First-principles data

[r²SCAN] UFeAs (Pnma) (remark: the magnetic order is undecided): net magnetization = 0.33 μB/atom
[r²SCAN] Zr16Si4C5N15 (P3m1): formation enthalpy = -1.54 eV atom⁻¹
[r²SCAN] Zr9Ta7N24(0001) slab (R-3): surface energy per unit area = 1.36 J m⁻²
[r2SCAN+rVV10] AgBe6Au11O24 (P-1): formation enthalpy = -0.99 eV atom⁻¹
[r2SCAN+rVV10] RbPb2BiSe4 (R3m): calculated minimum direct band gap = 0.71 eV
[HSE06] LiCa2IO6 (R-3): calculated minimum direct band gap = 5.21 eV, calculated Eg (with SOC) = 5.04 eV
[r²SCAN] LaAgO3 (Pnma): net magnetization = 0.00 μB/atom
[r²SCAN] GaAlSe3(310) slab (Cm): surface energy per unit area = 0.37 J m⁻²
[r²SCAN] MgCuAl2GeAs3S2 (C222): formation enthalpy = -0.59 eV atom⁻¹
[a fit to the RPA's screening (on r2SCAN's bands)] HgCdTe2 (R3m): range-separation parameter = 1.12 Å⁻¹
[r²SCAN] La2CuScO6 (P2_1/c): net magnetization = 0.00 μB/atom
[r²SCAN] Hf2C(0001) slab (R-3m): work function Φ = 4.62 eV
[r²SCAN] Dy5Cr(BO3)6(10-14) slab (P-3), on: cation: cation-site H2O adsorption energy = -1.37 eV, cation-site NH3 adsorption energy = -1.49 eV, cation-site adsorption energy of H2O relative to that of NH3 = 0.12 eV
[r2SCAN with spin-orbit coupling] CsSi3BP4 (P2_1/m): signed inversion gap at the r2SCAN level (positive if normal, negative if inverted) = 2.00 eV
[DD-RSH-CAM with spin-orbit coupling] InAlN2 (I-42d): calculated DD-RSH-CAM minimum direct gap minus fundamental gap = 0.00 eV
[r²SCAN] PtCd(101) slab (P4/mmm): work function Φ = 4.68 eV
[HSE06] In2Ru2O7 (Fd-3m): calculated band gap = 1.59 eV
[r²SCAN] Y2AgSiAs (R3m): net magnetization = 0.00 μB/atom
[r²SCAN] Sr2V2AsO3 (P2/c): formation enthalpy = -2.31 eV atom⁻¹
[r²SCAN] CaCoRuSi2 (I-4m2): calculated density = 5.35 g/cm³, formation energy with respect to competing phases = 12 meV/atom, cohesive energy of the solid = 5.14 eV atom⁻¹, N(EF) = 0.55 per eV per atom
[r2SCAN+D4] FrLiAl4Sb2Te4 (C2): calculated band gap = 1.85 eV
[LDA] Ni2ReTe6 (P-31m): bulk modulus K = 64 GPa
[r²SCAN] Ni2SiP (Pbcm): average volume per atom = 12.4 Å³/atom
[r²SCAN] NiGe2O6(110) slab (P4_2/mnm), spin-unpolarized: work function Φ = 7.88 eV
[r²SCAN] Sr3SnSeS3(10-11) slab (R3m) (remark: may be polar): surface energy per unit area = 0.40 J m⁻²
[r2SCAN+rVV10] Ca4LaCu4O8Cl2 (I4/mmm): largest local moment = 0.38 μB, magnetization = 0.00 T, magnitude of the spin polarisation P at the Fermi energy = 0.00 %, lowest energy among non-FM spin configurations, referenced to FM = -33 meV per magnetic atom
[r2SCAN+rVV10] Mo2Re3O2N8H5 (Cm): average volume per atom = 9.1 Å³/atom
[r²SCAN] NaSn2F9 (P-3c1): net magnetization = 0.00 μB/atom
[r2SCAN+rVV10] Dy3CdO2(BH4)2Br4F (P3): conduction-band density of states effective mass = 0.78 m0, hole DOS mass = 5.15 m0, minimum energy separation to the next conduction band for states near the CBM = 0.12 eV, effective electron mass mn* in the direction of lowest mass = 0.42 m0, energy of the lowest opposite-spin conduction state above the conduction band minimum = 0.00 eV, splitting between the lowest and next conduction bands at the conduction band minimum = 0.15 eV
[r²SCAN] Mo19Si5B16 (P-4m2): calculated density = 8.13 g/cm³, formation energy with respect to competing phases = 35 meV/atom, cohesive energy of the solid = 6.21 eV atom⁻¹, N(EF) = 0.32 per eV per atom
[r²SCAN] Sc2GeSe(10-10) slab (P6_3/mmc): work function Φ = 4.35 eV
[r²SCAN] YHf2WRe5(010) slab (C222_1): surface energy per unit area = 2.74 J m⁻²